rock-salt-structured CaO with Ca-site Zn substitution (8 in 16 f.u.), single SQS, zero stress, space group P1, pseudocubic axes with a ≤ b ≤ c
functional: LDA
remark: the same calculation in r2SCAN+rVV10 missed its lab check
polar soft-mode frequency ω_SM along a: 58 cm-1
soft-mode frequency along the b axis: 89 cm-1
polar soft-mode frequency ω_SM along c: 89 cm-1
soft-mode fraction of the ionic dielectric tensor component ε_ion,aa: 0.18
fractional soft-mode contribution to ε_ion along b: 0.11
fractional soft-mode contribution to ε_ion along c: 0.12

BaZrO3 (perovskite, 8 f.u.) with Sc-for-Zr substitution (×2) and O vacancy (×1), lowest-energy ordering among those sampled, stress-free, SG Amm2, pseudocubic lattice parameters ordered a ≤ b ≤ c
functional: PBEsol
remark: the same calculation in r2SCAN+rVV10 missed its lab check; functionals disagree on whether it's polar; its symmetry isn't settled
polar soft-mode frequency ω_SM along a: 116 cm-1
soft-mode frequency along the b axis: 116 cm-1
polar soft-mode frequency ω_SM along c: 97 cm-1
soft-mode fraction of the ionic dielectric tensor component ε_ion,aa: 0.16
fractional soft-mode contribution to ε_ion along b: 0.16
fractional soft-mode contribution to ε_ion along c: 0.32

SrTiO3-based perovskite alloy with 6 Ba on the Sr sublattice and 6 Zr on the Ti sublattice per 8 formula units, one quasirandom supercell, relaxed to zero stress, Cm, pseudocubic axes chosen so that a ≤ b ≤ c
functional: PBEsol
remark: the same calculation in r2SCAN+rVV10 missed its lab check; the cell is polar, so this may be a frozen ferroelectric's response; omits the quantum motion that keeps real SrTiO3 non-polar
polar soft-mode frequency ω_SM along a: 107 cm-1
soft-mode frequency along the b axis: 107 cm-1
polar soft-mode frequency ω_SM along c: 63 cm-1
soft-mode fraction of the ionic dielectric tensor component ε_ion,aa: 0.11
fractional soft-mode contribution to ε_ion along b: 0.11
fractional soft-mode contribution to ε_ion along c: 0.20

perovskite CaTiO3 with 2 Bi for Ca and 2 Sc for Ti in 8 formula units, one quasi-random cell, stress-free, space group P1, pseudocubic axes a ≤ b ≤ c
functional: LDA
remark: the same calculation in r2SCAN+rVV10 missed its lab check; the perovskite cell's tilts and polarity may come from its cation order; the cell is polar, so this may be a frozen ferroelectric's response
polar soft-mode frequency ω_SM along a: 93 cm-1
soft-mode frequency along the b axis: 103 cm-1
polar soft-mode frequency ω_SM along c: 114 cm-1
soft-mode fraction of the ionic dielectric tensor component ε_ion,aa: 0.11
fractional soft-mode contribution to ε_ion along b: 0.32
fractional soft-mode contribution to ε_ion along c: 0.19

perovskite KTaO3 with 2 Nb for Ta in 8 formula units, one quasi-random cell, stress-free, space group Cm, pseudocubic axes a ≤ b ≤ c
functional: PBEsol
remark: the same calculation in r2SCAN+rVV10 missed its lab check; functionals disagree on how polar it is; the cell is polar, so this may be a frozen ferroelectric's response; the soft mode is very sensitive to the pseudopotentials
polar soft-mode frequency ω_SM along a: 84 cm-1
soft-mode frequency along the b axis: 84 cm-1
polar soft-mode frequency ω_SM along c: 77 cm-1
soft-mode fraction of the ionic dielectric tensor component ε_ion,aa: 0.53
fractional soft-mode contribution to ε_ion along b: 0.53
fractional soft-mode contribution to ε_ion along c: 0.59

rutile-phase TiO2 containing 2 Al and 1 Mo in place of Ti atoms per 8 formula units, lowest-energy config. found, stress = 0, SG C2, ideal rutile axes, a ≤ b
functional: PBEsol
remark: the same calculation in r2SCAN+rVV10 missed its lab check; functionals give different space groups; the cell is polar, so this may be a frozen ferroelectric's response; undoped rutile TiO2 comes out much too soft
polar soft-mode frequency ω_SM along a: 69 cm-1
soft-mode frequency along the b axis: 69 cm-1
polar soft-mode frequency ω_SM along c: 130 cm-1
soft-mode fraction of the ionic dielectric tensor component ε_ion,aa: 0.70
fractional soft-mode contribution to ε_ion along b: 0.70
fractional soft-mode contribution to ε_ion along c: 0.35

SrTiO3/SrHfO3 superlattice (perovskite structure, (110) orientation), period of 3 + 1 cation layers, stress-free P21 structure, a ≤ b in pseudocubic notation
functional: r2SCAN+rVV10
remark: this method missed its lab check; the cell is polar, so this may be a frozen ferroelectric's response; omits the quantum motion that keeps real SrTiO3 non-polar
polar soft-mode frequency ω_SM along a: 132 cm-1
soft-mode frequency along the b axis: 132 cm-1
polar soft-mode frequency ω_SM along c: 158 cm-1
soft-mode fraction of the ionic dielectric tensor component ε_ion,aa: 0.48
fractional soft-mode contribution to ε_ion along b: 0.18
fractional soft-mode contribution to ε_ion along c: 0.24

perovskite modification of NaTaO3, P21/c film in (111) orientation, strained 0% along both in-plane directions, a ≤ b ≤ c in the pseudocubic basis
functional: r2SCAN+rVV10
remark: this method missed its lab check; functionals give different space groups; its force constants are noisier than usual; r2SCAN+rVV10 missed a lab check of how strain shifts anatase's soft mode; the soft mode is very sensitive to the pseudopotentials
polar soft-mode frequency ω_SM along a: 101 cm-1
soft-mode frequency along the b axis: 101 cm-1
polar soft-mode frequency ω_SM along c: 64 cm-1
soft-mode fraction of the ionic dielectric tensor component ε_ion,aa: 0.68
fractional soft-mode contribution to ε_ion along b: 0.68
fractional soft-mode contribution to ε_ion along c: 0.15